First-principles data

crystal & symmetry & functional & remark & result \\
\hline
ZrNbCAs & P-3m1 & PET-OMat-S (machine-learned potential) & without LO-TO splitting & highest Γ-point phonon frequency 566 cm-1 \\
orthorhombic CuAgZnBr$_{4}$ & #16 & DFT-r2SCAN & - & effective mass of electrons 0.28 m0 \\